Computed values

According to B2GP-PLYP-D3(BJ)//ωB97X-D3(BJ), the gas-phase dissociative ionization e⁻ + SnHEt2 → SnHEt + C2H5⁺ + 2 e⁻ (remark: not checked against measurements) has a thermodynamic threshold (T = 0 K) of 9.58 eV.